Calculated properties

Formula	Space group	System	Functional	Remark	Result
orthorhombic Al4B4N7Sb	Pmm2	-	DFT (LDA)	-	density of states within about 0.4 eV of the Fermi energy 0.060 states/eV per atom
orthorhombic CdCoO2	Pmmm	cell parameters taken from CdMnO2	DFT-PBE	-	density of states within about 0.4 eV of the Fermi energy 0.695 states/eV per atom; largest atomic spin magnetic moment 2.494 μ_B
AlC2Mo3 MAX phase	-	-	AM05	-	density of states within about 0.4 eV of the Fermi energy 0.730 states/eV per atom
rhombohedral CoNi2Ru2Si10	R3m	-	DFT-PBEsol	-	density of states within about 0.4 eV of the Fermi energy 0.342 states/eV per atom
orthorhombic HfO5W	Pmm2	at p = 8 GPa	DFT (LDA)	-	density of states within about 0.4 eV of the Fermi energy 0.328 states/eV per atom
Nb4C3Si	P63/mmc	-2% uniaxial strain along [0001]	DFT-r2SCAN	doubtful	density of states within about 0.4 eV of the Fermi energy 0.349 states/eV per atom; strain energy 4.580 meV atom⁻¹
monoclinic Ge3O8Zn5	Cm	cell parameters taken from Sn5Ge3O8	DFT-r2SCAN	-	density of states within about 0.4 eV of the Fermi energy 0.147 states/eV per atom
monoclinic NbO8Ti2W	Pm	(001) in-plane biaxial strain of -1.5%, no out-of-plane cell relaxation	DFT (LDA)	-	density of states within about 0.4 eV of the Fermi energy 0.392 states/eV per atom; strain energy 8.651 meV atom⁻¹; average in-plane normal stress (+ tensile, − compressive) -8.846 GPa
monoclinic HfO8Ti2W	Pm	+1% isotropic strain within the (001) plane	LAK	doubtful	density of states within about 0.4 eV of the Fermi energy 0.408 states/eV per atom
trigonal Mo3S7SeV	P3m1	-1.5% isotropic strain within the (0001) plane	DFT-r2SCAN	-	density of states within about 0.4 eV of the Fermi energy 0.105 states/eV per atom; spin polarisation near the Fermi level -45.05 %; largest atomic spin magnetic moment 0.943 μ_B
Li2Au3Cl6	C2/m	-	revTPSS	doubtful	density of states within about 0.4 eV of the Fermi energy 0.370 states/eV per atom
monoclinic ordered Zr0.25Ti0.75Si	Pm	+1% isotropic strain within the (100) plane	DFT-PBEsol	-	density of states within about 0.4 eV of the Fermi energy 0.397 states/eV per atom; strain energy 2.763 meV atom⁻¹; average in-plane normal stress (+ tensile, − compressive) 3.072 GPa
orthorhombic Al12Mo2NbTa	Pmmm	-	DFT (LDA)	-	density of states within about 0.4 eV of the Fermi energy 0.404 states/eV per atom
monoclinic S5Te3V2W2	Cm	+1.2% isotropic strain within the (100) plane	PBE+D3(BJ)	-	density of states within about 0.4 eV of the Fermi energy 0.454 states/eV per atom; strain energy 2.750 meV atom⁻¹; average in-plane normal stress (+ tensile, − compressive) 2.131 GPa
monoclinic Nb3O8Ti	P2/m	under uniaxial strain of +1.5% in the [001] direction	DFT (LDA)	-	density of states within about 0.4 eV of the Fermi energy 0.455 states/eV per atom
monoclinic C2HfTa	C2/m	atomic ordering with P4/mmm symmetry	DFT-PBE	-	density of states within about 0.4 eV of the Fermi energy 0.270 states/eV per atom; energy relative to the ordered Cm structure 13.76 meV atom⁻¹